| formula | symmetry | system | theory | remark | result | measured |
|---|---|---|---|---|---|---|
| hexagonal molybdenum monocarbide | P6₃/mmc, #194 | (10-10) facet, 10.1 Å film | PBE | - | electronic density of states near the Fermi level (within about 0.2 eV) 0.412 states/eV per atom | - |
| Nb2CN | R-3m | (11-20) surface, 4.7 Å film | PBE | - | work function Φ 4.02 eV | - |
| orthorhombic RhPtO₄ | Cmmm, #65 | point defect V_O[0] (next to 2 Pt and 1 Rh), 24-atom cell | PBEsol | - | average displacement of first-nearest-neighbor atoms away from the defect site -0.046 Å; displacement d_max of the most displaced host atom 0.076 Å | - |
| monoclinic SnSSe | P2/m, #10 | isolated sheet, 2 layers | r2SCAN+D3(BJ) | - | electron affinity 5.33 eV | - |
| tetragonal MgGaAlSe₄ | I-4, #82 | - | r2SCAN | - | calculated largest gap near EF 2.907 eV; calculated HOMO-LUMO energy gap ΔEHL 2.907 eV | - |
| monoclinic WMo₃STe₇ | Pm, #6 | point defect V_Mo[0] (site 2 of 3), 48-atom cell | optB88-vdW | - | electronic density of states near the Fermi level (within about 0.4 eV) 0.386 states/eV per atom | - |
| trigonal Mg₂CdZnS₄ | P3m1, #156 | (11-20) facet, 8.1 Å film | RPBE | doubtful: it includes the strain energy of another functional's geometry | surface energy γ 0.40 J/m2 | - |
| 2H-tungsten ditelluride | P6₃/mmc, #194 | - | rev-vdW-DF2 | - | calculated Eg 0.78 eV | WTe2 (1T', 6-layer polytype): band gap 0.06 eV (quantum spin Hall monolayer on bilayer graphene/6H-SiC, ARPES) |
| orthorhombic hafnium silicate | Cmmm, #65 | - | WC | - | calculated Eg^dir 1.741 eV | - |
| monoclinic W₂MoS₃Se₃ | Cm, #8 | - | LDA | doubtful: it includes the strain energy of another functional's geometry | ΔHf -0.85 eV per atom | - |
| NbWS4 | Cm | sheet, 2 layers | PBE | - | electronic density of states near the Fermi level (within about 0.2 eV) 0.458 states/eV per atom | - |
| rhombohedral PtCu₄Al₂ | R3m, #160 | - | PBE | - | electronic density of states near the Fermi level (within about 0.4 eV) 0.339 states/eV per atom | - |
| 2H-tin disulfide | P-3m1, #164 | - | PET-OMat-S+D3(BJ) (machine-learned potential) | - | mean atomic volume 22.6 Å^3/atom | - |
| iron platinum | - | (110) surface slab, about 8 Å thick | PBE | - | electronic density of states near the Fermi level (within about 0.2 eV) 1.088 states/eV per atom; degree of spin polarisation around EF -51.80 %; maximum spin magnetic moment on a single atom 3.044 Bohr magnetons | - |
| orthorhombic Co₄Cu | Immm, #71 | - | PET-OMat-S (machine-learned potential) | - | Hill shear modulus 81.69 GPa; Young's modulus (Voigt–Reuss–Hill average) 212.6 GPa; Poisson's ratio from the Hill-averaged bulk and shear moduli 0.301; longitudinal sound speed in the polycrystalline material 5.651 km/s; S-wave velocity of the polycrystalline material 3.014 km/s; θD from elastic constants 450.0 K | - |
| WZ indium arsenide | - | (10-10) facet, 11.2 Å film | r2SCAN | - | electron affinity 4.22 eV | InAs (F-43m): electron affinity 4.9 eV (300 K) |
| orthorhombic lanthanum nickel carbide | Amm2, #38 | (010) facet, 9.1 Å film | PBE | - | average nearest-neighbour interatomic distance 1.834 Å; film thickness measured between the outermost atomic centers 7.894 Å; closest atom–atom distance 1.331 Å | - |
| orthorhombic CuSi₂N₃ | Cmc2₁, #36 | (110) facet, 14.2 Å film | PBEsol | - | surface energy γ 1.60 J/m2 | - |
| rhombohedral FeNiHf₂O₆ | R3, #146 | - | PBEsol | - | ρ 8.418 g/cc; average nearest-neighbour interatomic distance 2.034 Å; length of lattice vector a 5.303 Å; c-axis lattice parameter 13.79 Å; avg. distance from Hf to its 6 NNs 2.085 Å | - |
| hexagonal TiMoSe₄ | P-6m2, #187 | point defect Nb_Ti, 11.1% Nb | r2SCAN+D3(BJ) | - | electronic density of states near the Fermi level (within about 0.4 eV) 0.283 states/eV per atom | - |
| face-centered cubic gold | - | (001) facet, 22.4 Å film | PBEsol | - | surface energy γ 1.21 J/m2 | Au (Fm-3m): mean surface energy 1.35 J/m² |
| monoclinic Ti₄Ta₂NbMoC₈ | Pm, #6 | - | r2SCAN | - | avg. distance from Nb to its 6 NNs 2.213 Å; avg. distance from Mo to its 6 NNs 2.206 Å | - |
| SnCuO₂ | - | point defect Ga_Sn in a sheet, 25% Ga | PBE | - | out-of-plane distance between the outermost atoms 1.521 Å; mean dopant-site bond length (CN = 4) 1.913 Å; per-atom area change ΔA/A0 3.408 % | - |
| trigonal SnGe₂Se₂Te | P3m1, #156 | - | PET-OMAD-S (machine-learned potential) | - | elastic modulus C44 29.58 GPa; Poisson's ratio from the Hill-averaged bulk and shear moduli 0.282; longitudinal sound speed in the polycrystalline material 3.347 km/s; S-wave velocity of the polycrystalline material 1.845 km/s; θD from elastic constants 210.1 K | - |
| FePtNi2 | Imma | (110) surface, 6.3 Å film | BLYP | doubtful: it includes the strain energy of another functional's geometry | surface energy γ 1.35 J/m2 | - |
| AlGaAs2 | P-4m2 | - | LDA | - | calculated Eg^dir 0.756 eV | - |
| thortveitite (Sc2Si2O7) | C2/m | (110) surface, 10.1 Å film | LDA | - | electron affinity 3.28 eV | - |
| ScSb3Se2Te4 | - | neutral Se-on-Sb antisite (site 1 of 3) in a sheet, 20-atom cell, from the pure elements | PET-OMat-S (machine-learned potential) | - | E_f 0.73 eV | - |
| YCI | - | neutral Y vacancy in a sheet, 24-atom cell | r2SCAN | doubtful | work function Φ 5.23 eV | - |
| monoclinic TiNbMoSi₆ | P2, #3 | point defect V_Nb[0], 36-atom cell | r2SCAN | - | electronic density of states near the Fermi level (within about 0.4 eV) 0.317 states/eV per atom | - |
| wurtzite-stannite copper cadmium germanium sulfide | - | point defect P_S (site 2 of 3), 1 in 16 | PET-OMat-S (machine-learned potential) | - | ΔE_sub 1.00 eV | - |
| tungsten disulfide | - | point defect Se_S in a sheet, 1 in 24 | PBE | doubtful | electron affinity 3.85 eV | - |